Computed values

Crystal, Symmetry, Method, Lowest Γ-point phonon frequency excluding acoustic modes (imaginary reported as negative) [1/cm]
SrRu₂As₂, I4/mmm, PET-OMat-S (machine-learned potential), 88.77